Simulation summary

Zr8O8TeSe3S4 (P4mm) / r2SCAN+rVV10 / average volume per atom 15.8 Å3/atom
α-germanium / DFT-r2SCAN / shear modulus μ 55 GPa / tensile modulus 132 GPa [measured: shear modulus = 54.8 GPa, Young's modulus = 138 GPa]
AgLiO₄Sc₂ (P3̄m1) / DFT-r2SCAN / ρ 4.69 g/cc / energy above the lowest-energy combination of other phases 28 meV atom⁻¹ / crystal binding energy relative to isolated atoms 5.82 eV per atom
Al₃P₂Sb (P4̄2₁m) / r2SCAN+rVV10 / formation enthalpy -0.51 eV per atom
N₂₇Zr₂₆ (Fm3̄m) / DFT-r2SCAN / average volume per atom 12.2 Å3/atom
HgMoO4 (C2/c) / DFT-HSE06 / computed band gap Eg 3.57 eV
Ag₂STe₂ (C2/m), (0 0 1) facet / DFT-r2SCAN / r²SCAN adsorption energy of H -0.01 eV / *CO adsorption energy ΔE from r2SCAN -0.20 eV / r2SCAN adsorption energy of H relative to that of CO 0.19 eV
CuLiNaO₄P (C222₁) / DFT-HSE06 / net magnetization 0.00 μB per atom
LiN₃NbZr (Cmcm) / DFT-PBEsol / bulk modulus B0 228 GPa
Cu₅O₁₀Re₂ (P1̄) / DFT-r2SCAN / bulk modulus B0 26 GPa
HoPt₈ (I4/mmm) / DFT-r2SCAN / formation enthalpy -0.48 eV per atom
NdIrIn (P-62m), (11-21) surface / DFT-r2SCAN (remark: on the IrIn side of (11−21), C next to Ir, H to Ir and Nd) / adsorption energy ΔE_ads of CH₄ dissociated into neighboring fragments, calculated with r2SCAN 0.03 eV
Ga8SbAs7 (F-43m) / DFT-HSE06 / hole Fermi surface complexity factor (HSE06) 1.9 / smallest eigenvalue of the HSE06 hole effective mass tensor 0.36 m_e / maximum effective mass of holes over all directions with the HSE06 hybrid functional 0.36 m_e / smallest HSE06 direct gap between the top two valence bands near the band edge 0.00 eV / assured Nv*K* for holes (HSE06) 1.9 / assured valence-band density of states effective mass at the HSE06 level 0.54 m_e
NaLaBiSb3O11 (P23) / DFT-r2SCAN / bulk modulus B0 124 GPa
ScSiTi (P4/nmm) / DFT-r2SCAN / ρ 3.68 g/cc / energy above the lowest-energy combination of other phases -21 meV atom⁻¹ / electronic density of states at the Fermi level N(EF) 0.61 per eV per atom
LiCa3FeO6 (R-3c) / DFT-r2SCAN / maximum atomic magnetic moment μ_max 2.38 μB / μ_0M_s 0.00 T / energy change from FM to the most stable non-FM ordering -10 meV per magnetic atom
K₃SnTe₃ (C2/m) / r2SCAN+rVV10 / ρ 3.70 g/cc / energy above the lowest-energy combination of other phases 6 meV atom⁻¹ / crystal binding energy relative to isolated atoms 2.94 eV per atom [measured: K3SnTe3 (monoclinic): density = 3.66 g/cm³ (X-ray density)]
Rh2Ge3Te3 (R-3), (0001) surface / r2SCAN+rVV10 / surface energy per unit area 1.05 J m-2
Co₃NPt (P6₃/mmc) / DFT-r2SCAN / bulk modulus B0 213 GPa
O₁₉PbTa₇ (P6̄c2) / DFT-r2SCAN / ρ 8.74 g/cc / energy above the lowest-energy combination of other phases 24 meV atom⁻¹ / crystal binding energy relative to isolated atoms 7.07 eV per atom / electronic density of states at the Fermi level N(EF) 0.13 per eV per atom
RbKCuVSe4 (P2/c) / r2SCAN+rVV10 / ρ 4.28 g/cc / energy above the lowest-energy combination of other phases 40 meV atom⁻¹ / crystal binding energy relative to isolated atoms 3.72 eV per atom
Ta3Mo3N4 (P4mm) / r2SCAN+rVV10 / net magnetization 0.00 μB per atom
Al₁₁GeN₁₈Y₆ (P1) / r2SCANh / average volume per atom 12.4 Å3/atom
S₂Ti₅ (I4/mmm) / r2SCAN+rVV10 / net magnetization 0.00 μB per atom